Simulation summary

We ran RPBE//rev-vdW-DF2 on CH3OH adsorbed on Ir(111) precovered with 3.1 acac per nm² (1.61 nm² cell, acac: acetylacetonate) (remark: the same calculation in rev-vdW-DF2 missed its lab check on clean surfaces; the layer has a lower arrangement that the search missed; the search may have missed a lower arrangement of the layer; the clean surface's cell may differ in width; it binds differently on the clean surface) and found that its ΔΔE_ads vs. clean surface (positive = weaker binding) is 0.11 eV.
When B on Si's site near the interface of nitrided SiO2 on the polar faces of 4H-SiC (interface 1 of nitrided SiO<sub>2</sub> on Si-face 4H-SiC (0001), 3.7 Å into the 4H-SiC) is calculated with HSE06 (remark: one site in one model; this method missed its lab check), the (0/-1) charge transition level above the VBM of 4H-SiC is 0.98 eV.
We ran r2SCAN on a nearest-neighbor Mg<sub>Al</sub>–Cu<sub>i</sub> pair in α-Al<sub>2</sub>O<sub>3</sub> (minimum-energy configuration at every charge state) (remark: the supercell may bias an open shell's anisotropy; not checked against measurements) and found that its lowest eigenvalue of the elastic dipole tensor in charge state +1, with the Fermi level at the VBM (positive for lattice expansion) is 11.4 eV, its elastic dipole tensor, middle principal component, q = +1, E<sub>F</sub> at VBM, positive if the defect expands the lattice is 15.8 eV and its elastic dipole tensor, max. principal value (q = +1, E<sub>F</sub> at VBM, > 0 for expansion) is 36.9 eV.
When W on Hf's site next to Zr on Hf's site in monoclinic HfO2 [P21/c] (charge 0, spin 1, about C1 symmetry, nucleus: Hf with 7 O at 2.04 to 2.25 Å, 3.41 Å from the atom with the most spin) is calculated with r2SCAN on HSE06 geometries, the Voronoi atomic spin population ρ is 0.006 electrons.
When the oxidative addition IrCl(CO)<sub>3</sub>(g) + SiH<sub>2</sub>Cl<sub>2</sub>(g) → Ir(SiH<sub>2</sub>Cl)Cl<sub>2</sub>(CO)<sub>3</sub>(g) is calculated with transition-state theory with Eckart tunneling on PBE0-D3(BJ)//ωB97X-D3(BJ) (remark: the same calculation in ωB97M-V missed its lab check on rates; may be far slower at low pressure), the log10 of the high-pressure-limit rate constant (cm³ molecule⁻¹ s⁻¹) at 100 °C is -29.2, the log10 of the high-pressure-limit rate constant (cm³ molecule⁻¹ s⁻¹) at 200 °C is -26.3, the log10 of the high-pressure-limit rate constant (cm³ molecule⁻¹ s⁻¹) at 300 °C is -24.3 and the log10 of the high-pressure-limit rate constant (cm³ molecule⁻¹ s⁻¹) at 400 °C is -23.0.
We ran r2SCAN+rVV10 on the reaction PH2* → PH* + H* (decomposition of an adsorbed fragment; the group's H moves to a surface Ge atom that is two bonds from its site, and its P atom bonds to a surface Ge atom that is two bonds from its site) at the two atoms of one dimer (Ge-PH2 and Ge-H) on otherwise clean Ge(001)-2×1 under +1.5% in-plane strain (periodic surface cell, 2.64 nm²) (remark: a state with two lone dangling bonds may have a lower, spin-polarized form) and found that its new H-Ge bond length in the product is 1.54 Å and its new P-Ge bond length in the product is 2.43 Å.
When an N atom (bonded to 2 C and Hf, and to Zr of the surface; one of 2 alike) of intact adsorbed Hf(NMe2)4 on monoclinic ZrO<sub>2</sub>(-111) hydroxylated to 4.5 bridged OH groups/nm² (areal coverage of 0.75 per square nanometer) is calculated with PBEsol ΔSCF on r2SCAN+rVV10 geometries (remark: its lab check passed, but had no case like this; a bond of the surface opens), the N 1s BE (vs. E<sub>vac</sub> of the adsorbate-free surface, one-point calibration to experiment) is 402.60 eV.
We ran DD-PBE0 on a-InGaZnO<sub>4</sub> with interstitial Cl (where the charge -1 state is a chloride ion with Cl bound to one Zn at 2.42 Å and another at 2.45 Å, Fermi energy at the conduction band edge, relative to half a Cl<sub>2</sub> molecule) (remark: a learned potential made the glass; not checked against measurements; one site in one model; includes a lasting rearrangement of the glass) and found that its charged-state formation energy (q = -1) is -1.34 eV.
When the reactant complex of the gas-phase abstraction Ru(C2H5)Cp(CO)2 + Cl → Ru(CH3CH)Cp(CO)2 + HCl (2S+1 = 2) is calculated with PW6B95-D3(BJ)//ωB97X-D3(BJ) (remark: not checked against measurements), the relative enthalpy ΔH at 298 K (isolated reactants taken as zero) is -92.8 kJ/mol.
When the reactant complex of the gas-phase oxidative addition NbHCp2 + SiH2Cl2 → NbH2(SiHCl2)Cp2 (triplet electronic state) is calculated with PBE0-D3(BJ)//ωB97X-D3(BJ) (remark: not checked against measurements), the relative enthalpy ΔH at 298 K (isolated reactants taken as zero) is -22.7 kJ/mol.
When a nearest-neighbor Nb<sub>Mo</sub>–P<sub>S</sub> pair in 2H-MoS<sub>2</sub> (2H polytype, at the measured lattice, charge 0, atom: Nb with 5 S at 2.44 to 2.45 Å and 1 P at 2.46 Å, part of the defect) is calculated with r2SCAN, the QTAIM atomic charge of Nb in the ground state is 1.58 e.
When Y,Gd-codoped polar orthorhombic (Pca2_1) ZrO<sub>2</sub> with Y on 3.12% and Gd on 3.12% of the cation sites and compensating vacancies on 1.56% of the O sites (fully relaxed, one Zr<sub>30</sub>YGdO<sub>63</sub> special quasirandom structure (SQS), single-domain, x_1 along the long axis and x_3 along P, with P referenced to fluorite) is calculated with LDA (remark: not checked against measurements), the second-order elastic constant C44 is 81 GPa, the second-order elastic constant C55 is 80 GPa and the second-order elastic constant C66 is 114 GPa.
We ran r2SCAN on HSE06 geometries on a nearest-neighbor Ga<sub>Si</sub>–Si<sub>C</sub> pair in 4H-CSi [P6<sub>3</sub>mc] (4H polytype, charge 0, spin 1/2, on the hexagonal site of Si and the quasi-cubic site of C, about Cs symmetry, nucleus: Si with 3 Si at 2.15 to 2.16 Å and 1 Ga at 2.29 Å, part of the defect and with the most spin) and found that its Voronoi atomic spin population ρ is 0.340 electrons.
When the reaction Cu(hfac)(cod)* → Cu(hfac)* + cod* on Al-terminated θ-CuAl2(001) precovered with 3.8 CH3 per nm² (1.83 nm² cell, cod: 1,5-cyclooctadiene, hfac: hexafluoroacetylacetonate) is calculated with harmonic transition-state theory on rev-vdW-DF2 (remark: this method missed its lab check on clean surfaces' barriers; the surface itself rearranges; a bond is so stretched that an adsorbate may be little more than its pieces; an adsorbed state may be short-lived; it may split as it lands; the saddle has no imaginary mode on a rigid slab; the search may have missed a lower arrangement of the layer; may be too fast, as any rise to the separated fragments isn't counted; further bonds break past the saddle), the log10 of the forward rate constant in s⁻¹ at 200 °C is 3.1, the log10 of the forward rate constant in s⁻¹ at 300 °C is 4.9 and the log10 of the forward rate constant in s⁻¹ at 400 °C is 6.1.
When the reaction N2H4* → 2 NH2* on Ru(10-15) precovered with 1.8 PhEt per nm² (1.69 nm² cell, PhEt: ethylbenzene) is calculated with optB88-vdW//rev-vdW-DF2 (remark: the same calculation in rev-vdW-DF2 missed its lab check on clean surfaces' barriers), the E<sub>a</sub> from the adsorbed reactant is 0.31 eV and the reverse E<sub>a</sub> relative to isolated adsorbed products is 2.96 eV.
We ran r2SCAN+rVV10 on one Kr atom in Al<sub>2</sub>SiO<sub>5</sub> with an amorphous structure (lowest-energy interstitial site of one cell, centre 2.55 Å from the nearest pristine host atom, shortest contact with the host Kr···O 2.76 Å, static configuration) (remark: a learned potential made the glass; bonds of the glass change; counted from a lower form of the glass) and found that its highest harmonic normal-mode frequency of the gas species with the glass network fixed is 180 1/cm, its ω<sub>harm</sub> of the guest (2nd highest mode, fixed host) is 120 1/cm and its 3rd highest harmonic normal-mode frequency of the gas species with the glass network fixed is 110 1/cm.
We ran HSE06 ΔSCF on r2SCAN+rVV10 geometries on an N atom (in C2H6N; bonded to 2 C, and to C of the surface) of reacted SiMe3(NMe2) (split into C3H9Si (on O) and C3H9N (with CH3 from the slab, with no bond to the surface)) on (101) facet of SiO<sub>2</sub> in the α-cristobalite phase capped with 4.9 OCH<sub>3</sub> per nm² (areal coverage of 0.61 per square nanometer) (remark: its lab check passed, but had no case like this; other products may be lower) and found that its N 1s BE (vs. E<sub>vac</sub> of the adsorbate-free surface, one-point calibration to experiment) is 403.93 eV.
When In on Ge's site in rutile GeO2 [P42/mnm] is calculated with DD-RSH-CAM (remark: a charge may not be stable; the host's gap may be too wide; this method missed its lab check), the (+/0) thermodynamic transition level above the valence band edge is 1.17 eV and the (+/0) thermodynamic transition level below the conduction band edge is 4.02 eV.
We ran PBEsol on HSE06 geometries on a Sn<sub>P</sub> center in zinc-blende GaP (charge 0, spin 1/2, about C1 symmetry, nucleus: Sn with 4 Ga at 2.52 to 2.66 Å, part of the defect and with the most spin) and found that its Voronoi atomic spin population ρ is 0.214 electrons.
We ran HSE06 on an Ag<sub>Mo</sub> center in 2H-MoSe<sub>2</sub> [P6<sub>3</sub>/mmc] (Δμ<sub>i</sub> = 0 for all elements, relative to the elemental phases) (remark: not converged with the cell's size; a hybrid suits this metal reservoir poorly; not checked against measurements) and found that its formation energy at the VBM for charge state +1 is 5.78 eV.
We ran binary-encounter-Bethe (BEB) theory on Hartree-Fock orbitals with an ωB97M-V threshold on gaseous TaF(OH) (name: fluoro(hydroxo)tantalum) (remark: not checked against measurements; a ground state's spin is unsure) and found that its Maxwellian-averaged ionization rate coefficient at an electron temperature of 2 eV is 7.2e-16 m³/s, its Maxwellian-averaged ionization rate coefficient at an electron temperature of 3 eV is 3.7e-15 m³/s and its Maxwellian-averaged ionization rate coefficient at an electron temperature of 5 eV is 1.7e-14 m³/s.
When an ordered monolayer of the carboxylic acid C8H8O2 (R-COOH → RCOO* + H*, R = benzyl, H* on a surface anion) on bare AlN(10-10) (4.32 molecules per nm², 2 per cell) is calculated with r2SCAN+rVV10 on rev-vdW-DF2 geometries (remark: this kind of calculation missed its lab check; such changes were mostly too negative), the work function change upon coating (vacuum level shift, no band bending) is -0.75 eV.
When an O atom (bonded to 4 In; to 4 In and 1 Ga without the defect; 3.20 Å from the defect) at an O vacancy (charge +2; the missing O was bonded to 1 In and 2 Ga; nearest metals Ga at 2.6 Å, In at 2.7 Å, In at 2.9 Å, Ga at 2.9 Å and Ga at 3.5 Å) in amorphous In-Ga mixed oxide with a molar In-to-Ga ratio of 2:1 is calculated with HSE06 on r2SCAN geometries (remark: such values missed their lab check; a learned potential made the glass; includes a lasting rearrangement of the glass), the ¹⁷O QCC (C_Q) is 1.80 MHz.
When the reaction Si-O + HCl → Si-Cl + H-O of one molecule with one Si-O bond in B- and P-doped silica glass with B:P:Si = 3:2:14 (simulated as Si<sub>28</sub>B<sub>6</sub>P<sub>4</sub>O<sub>75</sub>) (single reaction site chosen for low E<sub>product</sub>, 1.6 Å bond, first shell of attacked Si: 4 O, of leaving O: 1 B and 1 Si, θ(Si–O–B) = 140°) is calculated with r2SCAN on r2SCAN+rVV10 geometries (remark: barely checked against measurements; the glass is a bond-switching model; probably about 0.2 eV too low, to judge by coupled cluster on molecules), the barrier height ΔE‡ relative to the infinitely separated molecule and glass is 1.78 eV and the transition-state energy above the molecule's lowest state beside the bond is 1.92 eV.